Within r²SCAN+rVV10, orthorhombic antipolar ZrO2 (space group No. 61, Pbca) containing titanium on 12.5% of its cation sites (in-plane cell vectors of the polar phase's (001) plane scaled by 0% biaxial strain, own orientation of lowest energy, one special quasi-random Zr28Ti4O64 cell) is found to have a mean Bader charge of Ti of 2.36 e, a mean Bader charge of Zr of 2.69 e and a mean Bader charge of O of -1.32 e.